ZnS(110) (F-43m)/CuGaS2(110) (I-42d) interface by r²SCAN+rVV10 with HSE06 band edges (remark: this method missed its lab check) => conduction offset (film less substrate) 0.31 eV
F-43m GaP(110) on I-42d CuInS2(110) by r²SCAN+rVV10 with dielectric-dependent hybrid r²SCAN band edges (remark: this method missed its lab check) => conduction offset (film less substrate) 1.03 eV
Ge(110) (Fd-3m)/ZnSe(110) (F-43m) interface by r²SCAN+rVV10 (remark: this method missed its lab check) => conduction offset (film less substrate) -0.05 eV; vs experimental value: the interface of Ge with ZnSe: conduction band offset 0.51 eV (in size, average value, amorphous and crystalline Ge, photoemission)
AlAs(110) (F-43m)/GaP(110) (F-43m) interface by DFT-HSE06 (remark: this method missed its lab check) => conduction offset (film less substrate) -0.15 eV
F-43m BeTe(100) on F-43m GaAs(100), fit 2 by r²SCAN+rVV10 with HSE06 band edges (remark: this method missed its lab check) => conduction offset (film less substrate) 1.07 eV
CdTe(110) (F-43m)/InSb(110) (F-43m) interface by r²SCAN+rVV10 with dielectric-dependent hybrid r²SCAN band edges (remark: this method missed its lab check) => conduction offset (film less substrate) 0.63 eV
F-43m CdS(100) on F-43m InP(100), fit 2 by r²SCAN+rVV10 with HSE06 band edges (remark: this method missed its lab check) => conduction offset (film less substrate) 0.14 eV; vs experimental value: the interface of CdS with InP: conduction band offset 0.56 eV (InP's edge is the higher)
CdSe(110) (F-43m)/InAs(110) (F-43m) interface by r²SCAN+rVV10 (remark: this method missed its lab check) => conduction offset (film less substrate) 0.19 eV